clean β-Si3N4(0001) surface, band of the rock of CH3 bonded to C (mixed with the rock of CH3 bonded to N; rock of CH2 bonded to C and N; the 2nd highest in wavenumber of 3 such; 3 modes per cell) at the reacting site after the step Hf(NEtMe)4 → Hf(NEtMe)3* + NEtMe*, in-plane cell area of 1.5 nm²; PBEsol (remark: not checked against measurements; the product may have lower forms; rough, from few k-points); in-plane IR intensity per cell (x + y): 51 km/mol
interstitial Hf in amorphous Ru80P20, relaxed from the largest voids, site-averaged; r2SCAN (remark: this method missed its lab check; a learned potential made the glass; other atoms move most in some hops; single hops understate the barrier to diffusion); lowest single-hop migration barrier: 1.94 eV
Ga2O3 (amorphous), O atom (bonded to 3 Ga; 3.60 Å from the defect) at an O vacancy (charge +2; the missing O was bonded to 3 Ga; nearest metals Ga at 2.1 Å, Ga at 2.1 Å, Ga at 2.2 Å, Ga at 3.1 Å and Ga at 3.1 Å); LAK on r2SCAN geometries (remark: such values missed their lab check; a learned potential made the glass); oxygen-17 quadrupolar coupling C_Q: 3.67 MHz
reaction AlI* → Al* + I* on Al-terminated D023-ZrAl3(110); harmonic transition-state theory on r2SCAN+rVV10//rev-vdW-DF2 (remark: the same calculation in rev-vdW-DF2 missed its lab check on barriers); log10 of the forward rate constant in s⁻¹ at 200 °C: 9.3; log10 of the forward rate constant in s⁻¹ at 300 °C: 9.9; log10 of the forward rate constant in s⁻¹ at 400 °C: 10.3; log10 of the site-normalized backward rate constant in s⁻¹ at unit coverages, 300 °C: 6.3; log10 of the reactive sticking probability at 300 °C: 0.0
W (Im-3m), randomly placed Pt atoms on W sites, 3.0 per 100 lattice sites, atoms at rest, averaged over directions; PBEsol + Kubo-Greenwood; ρ_0: 23.0 μΩ-cm; residual electrical resistivity normalized by defect concentration: 7.7 μΩ cm per % of sites
Co (P63/mmc), (20-21) surface, unreconstructed, terrace ending in a close pair of planes, vicinal to (10-10), second lowest-energy edge termination in PBEsol, whose least coordinated atom is Co with 6 neighbours; r2SCAN+rVV10 on rescaled PBEsol geometries (remark: not checked against measurements); workfunction: 4.4 eV; vs observed: Co (phase not stated): work function = 5 eV (typical literature value)
defect complex of an oxygen vacancy and an added fluorine atom near the a-HfO2/a-SiO2 heterointerface, 2.7 Å deep in a-HfO2, measured from interface 1; HISS (remark: one site in one model; shallow levels aren't counted; includes a wider rearrangement of the stack); most stable defect charge state with the Fermi energy at the amorphous HfO2 valence-band edge: 1 e; most stable charge state when E_F lies at the CBM of a-HfO2: -1 e
a single Ni adatom on Ru(0001) under 3% of biaxial tension; transition-state theory on RPBE with r2SCAN+rVV10's prefactor (remark: not checked against measurements); Γ_hop per path in the easiest direction at 25 °C: 3.8e+06 s⁻¹; Γ_hop per path in the easiest direction at 100 °C: 6.1e+07 s⁻¹; Γ_hop per path in the easiest direction at 250 °C: 1.5e+09 s⁻¹; Γ_hop per path in the easiest direction at 400 °C: 8.5e+09 s⁻¹
HZO (Pc, no. 7), W_Hf, polar orthorhombic phase, Hf and Zr in alternate (001) planes, charge 0, spin 1, about C1 symmetry, nucleus: Hf with 7 O at 2.05 to 2.25 Å, 3.53 Å from the atom with the most spin; r2SCAN on HSE06 geometries; net spin within the atom's Voronoi cell: 0.003 electrons
aqueous cleavage of the Si-O bond of Si(OH)3-OSO2OH (a cluster model of SiO2 in sulfuric acid) by HO2⁻ (keeping its O-O bond), 1 M etchant, 3 more waters treated explicitly, associative channel; ωB97M-V/C-PCM//B3LYP-D4 (remark: this method missed its lab check); Gibbs energy of activation at 25 °C taken as the largest increase from the reactants or any preceding minimum: 58.1 kJ/mol; log10(k_Eyring/s⁻¹) per bond at 25 °C with 1 mol/L etchant: 2.6
gallium antimonide, Rh_Ga; HSE06 (remark: a lower state may be missing); max. stable charge state q: 0.00 e
step MoO2I2* + H* → MoO2I* + HI* on Mo(321) with a preadsorbed H coverage of 10.8 nm⁻², in-plane cell area 1.11 nm²; RPBE//rev-vdW-DF2 (remark: the layer rearranges into a higher form than its reference, and a lower one may exist; it may split as it lands; the path's real top is probably higher; only an estimate, as no saddle converged); activation barrier with respect to the separately adsorbed reactants: 2.03 eV
θ-aluminum oxide (C2/m, no. 12), Mg_Al-H_i associate, charge +1, spin 1/2, on the Al site with 6 O at a mean 1.93 Å, about C1 symmetry, nucleus: Al with 6 O at 1.87 to 1.98 Å, 1.98 Å from the atom with the most spin; r2SCAN on HSE06 geometries (remark: HSE06, which gave the structure, may spread the hole too far); e²qQ/h of ²⁷Al: 3.92 MHz; net spin within the atom's Voronoi cell: -0.006 electrons
GaMe3 adsorbed on GaN(0001), with H on three in four of the top Ga atoms, intact molecule, surface coverage 0.95 nm^-2; r2SCAN+rVV10 (remark: not checked against measurements; the slab has an unscreened polarization field; at best metastable, as a reacted form is lower in r2SCAN+rVV10; a bond of the surface opens); adsorption energy E_ads (negative = exothermic): -1.24 eV
cubic ruthenium monosilicide (Pm-3m, no. 221), Sb diffusing by the vacancy mechanism, starting from an Sb_Ru–V_Ru pair, whose minimum-energy arrangement puts Sb on the Si sublattice; optB86b-vdW on r2SCAN geometries (remark: not checked against measurements; may not be converged with the cell's size; the host rearranges differently round the pair and the lone vacancy); solute–vacancy binding energy (positive = attractive): 0.64 eV
a-InGaO (In:Ga = 3:1), O atom (neighbours Ga at 1.86 Å (which has 4 O), Ga at 1.94 Å (5 O), In at 2.23 Å (3 O); 2.61 Å from the defect) at an O vacancy with one H 2.6 Å away (charge -1; as H on metal; the missing O was bonded to 3 In; the metals nearest to the vacant site are In at 1.6 Å, In at 2.2 Å, In at 2.5 Å, In at 2.8 Å and Ga at 3.0 Å); HSE06 on r2SCAN geometries (remark: such values missed their lab check; a learned potential made the glass; it may ionize in a larger cell; metals trap two of the electrons, and in HSE06 such forms are almost never as stable as charge +1); oxygen-17 quadrupolar coupling C_Q: 5.01 MHz; η_Q: 0.30